{"compound": "VNbS₄", "space_group": "No. 119", "method": "PBE", "remark": "doubtful: it includes the strain energy of another functional's geometry", "energy relative to the Cmmm structure [meV/atom]": 91.70}
{"compound": "MnFe₃", "space_group": "No. 123", "method": "PBE", "remark": "doubtful", "energy relative to the Cmmm structure [meV/atom]": -72.67}
{"compound": "K₂AgF₄", "space_group": "No. 12", "method": "r²SCAN+D3(BJ)", "energy relative to the Cmmm structure [meV/atom]": -86.18}
{"compound": "VSi", "space_group": "No. 62", "method": "PBE+D2", "remark": "doubtful: it includes the strain energy of another functional's geometry", "energy relative to the Cmmm structure [meV/atom]": -138.9}